La2NbO8Ta [No. 3] by DFT-PBEsol -> mean nearest-neighbour (NN) distance of lanthanum for a coordination number of 8 2.486 Å
LaLuTaAsO8 [Cm] by DFT-PBEsol -> mean nearest-neighbour (NN) distance of lanthanum for a coordination number of 8 2.519 Å, mean nearest-neighbour (NN) distance of lutetium for a coordination number of 8 2.448 Å
LaNb2O16Ta2Y3 [No. 5] by DFT-r2SCAN -> mean nearest-neighbour (NN) distance of lanthanum for a coordination number of 8 2.463 Å, mean nearest-neighbour (NN) distance of yttrium for a coordination number of 8 2.375 Å
LaAgW2O8 [C2/m] by DFT-PBEsol -> mean nearest-neighbour (NN) distance of lanthanum for a coordination number of 8 2.496 Å